Simulation summary

[PBEsol] GeSiCSn [I212121, #24], +1% uniaxial strain along [010]: electron band mass = 0.32 m_e
[PET-MAD-S 1.6 (machine-learned potential)] In2Ga3P4Sb [R3m, #160]: lowest Γ-point phonon frequency excluding acoustic modes (imaginary reported as negative) = 39.19 1/cm
[rev-vdW-DF2] Pt3SSe2Te3 [P3m1, #156]: volume = 22.3 Å³ per atom
[r2SCAN+rVV10] SnPb7Se4Te4 [Pm, #6]: d_min(Sn–first shell) = 2.959 angstrom, d_max from Sn to its first coordination shell = 3.272 angstrom
[HISS] OsS2I12 [C2/m]: net magnetization = 0.13 Bohr magnetons per atom
[LDA] K2LiScBr6 [I4/m, #87]: calculated bandgap energy = 3.10 eV
[r²SCAN] ScSbS [P4/nmm, #129], +4.5% uniaxial strain along [001]: unit-cell edge length a = 3.968 angstrom, unit-cell edge length c = 8.584 angstrom, calculated density = 4.884 g/cm^3, mean NN distance = 2.672 angstrom, d_min(Sc–first shell) = 2.605 angstrom, d_max from Sc to its first coordination shell = 3.366 angstrom
[GAM] RuPd2Au6 [Immm, #71] (remark: doubtful): D(E) averaged from about 0.2 eV below to about 0.2 eV above EF = 0.801 states/eV per atom, largest atomic spin magnetic moment = 2.208 μB
[mTASK] Pb3CdSSe3 [Imm2], -1% uniaxial strain along [100]: calculated Eg^dir = 2.221 eV
[rVV10] C10F8N2 [P21/c] (remark: doubtful): electron band mass = 4.78 m_e
[PBEsol] Nb6CoPt [Pm-3, #200]: volume = 16.4 Å³ per atom
[PET-OMAD-S (machine-learned potential)] MgNbCu4 [F-43m, #216]: arithmetic mean of the Voigt and Reuss shear moduli = 57.09 GPa, VRH-averaged elastic modulus E = 149.1 GPa, C11 = 181.0 GPa, C12 = 101.6 GPa, C44 = 72.88 GPa, Hill-averaged Poisson ratio = 0.306
[HSE06] TaRuCu4 [F-43m, #216]: volume = 12.7 Å³ per atom
[HSE06] hafnium monoxide [P-62m, #189], -2% uniaxial strain along [11-20]: calculated bandgap energy = 0.42 eV
[r²SCAN] lanthanum orthoantimonate [I41/a, #88]: volume = 14.3 Å³ per atom
[PET-MAD-S 1.6 (machine-learned potential)] Zr4N3 [C2/m, #12]: incompressibility = 185 GPa